1. low-density non-crystalline InGaZnO₄ (mass density 4.75 g/cm³), O atom (bonded to 2 In and 1 Ga; 3.37 Å from the defect) at an O vacancy holding one H (charge -1; as H on metal; the missing O was bonded to 2 In and 1 Zn; nearest metals In at 1.4 Å, In at 2.4 Å, Zn at 2.6 Å, Ga at 3.1 Å and In at 3.7 Å): LAK on r2SCAN geometries (remark: such values missed their lab check; a learned potential made the glass; metals trap two of the electrons, and in HSE06 such forms are almost never as stable as charge +1) oxygen-17 quadrupolar coupling C_Q 4.47 MHz